Simulation summary

Within r2SCAN with HSE06 band edges, GaN(0001) with a RuZn3 overlayer (remark: this method failed its lab check) is found to have an n-type Schottky barrier height of 1.40 eV and a p-type Schottky barrier height of 1.75 eV. crystalline W3Os on amorphous HfO2 with 4.5 O/nm² between them was studied in r2SCAN with HSE06 band edges (remark: a learned potential made the glass; doubtful), where its p-type Schottky barrier height equals 3.332 eV.